Simulation summary

Q: What does PET-OMAD-S (machine-learned potential) give for AsSb3 in R-3m, rhombohedral ((0001) biaxial strain, ε = +1.5%)?
A: The volume is 28 Å³ per atom.

Q: What does DFT-PBEsol give for iron(II) oxide in P42/mmc, tetragonal (remark: not the ground state)?
A: The net moment is 1.0 μB per atom.

Q: What does DFT-PBEsol give for ordered CdS0.8Se0.2 in Cm, monoclinic?
A: The hole mass (harmonic mean over directions) is 0.249 m_e.

Q: What does SevenNet-l3i5+D3(BJ) (machine-learned potential) give for calcium zirconate in P3m1, trigonal ((0001) biaxial strain, ε = -1%)?
A: The lowest optical phonon at the zone centre (negative if imaginary) is 160.6 cm⁻¹.

Q: What does PBE0 give for PbFCl-type zirconium oxysulfide (-1% strain applied along the [110] axis)?
A: The computed smallest direct gap is 2.202 eV.

Task: estimate the DFT (LDA) result for HgP2Rb4 in R-3m, rhombohedral (with the lattice vectors of K4HgP2).
Answer: mean electron mass 0.28 electron masses

Task: estimate the DFT-PBE result for ordered ZnSe0.5S0.5 in P-4m2, tetragonal ((001) biaxial strain, ε = -1%).
Answer: computed smallest direct gap 1.664 eV

Task: estimate the PET-OMAD-S (machine-learned potential) result for InGaAlAs3 in Imm2.
Answer: elastic Debye temperature 283.5 K